Simulation summary

## α-cristobalite SiO2(101) surface with 4.9 single silanol groups per nm², band of the C-H stretch of CH3 bonded to N (one mode per cell) at the reacting site after the step Hf-O-H* + Hf(NMe2)4 → Hf-O-Hf(NMe2)3* + HNMe2 (earlier: HfCl4 binds at O-H and loses Cl as HCl, then H2O replaces the grafted group's Cl with OH, releasing HCl (three times)), 1.6 nm² cell
r²SCAN+rVV10 results
remark: such values missed their lab check in r2SCAN+rVV10; the product may have lower forms
harmonic wavenumber: 3009 cm-1
anharmonicity-corrected wavenumber (Morse model): 2879 cm-1
ω_harm (D in place of H): 2218 cm-1